Task: estimate the TASK result for V_N near the interfaces of Si3N4 on polar-terminated Al0.25Ga0.75N (3.7 Å from the N-face Al0.25Ga0.75N (000-1) interface (interface 2) into the amorphous Si3N4, bonded to 3 Si) (remark: one site in one model; includes a wider rearrangement of the stack; the carrier is trapped on other atoms nearby; not converged with the cell's size; the same calculation in HSE06 missed its lab check).
Answer: E(0/-1) − EV, with EV of Al0.25Ga0.75N 1.49 eV

Task: estimate the DFT-HSE06 result for an interface-adjacent H interstitial in the Al2O3/Al0.25Ga0.75N(0001) heterostructure (1.4 Å into the amorphous Al2O3 from interface 1, the Ga face, (0001), of Al0.25Ga0.75N against Al2O3, bonded to 1 H at charge +1, bonded to 1 Al + 1 Ga at charge -1) (remark: one site in one model; a metastable level; the defect moves or rebonds away from this site; its depth differs with its charge; this method missed its lab check).
Answer: E(0/-1) − EV, with EV of Al0.25Ga0.75N 2.65 eV, EC − Et (0/-1, Al0.25Ga0.75N) 1.07 eV, E(0/-1) − EV, with EV of amorphous Al2O3 2.99 eV and trap depth below the conduction band of amorphous Al2O3, 0/-1 transition 2.45 eV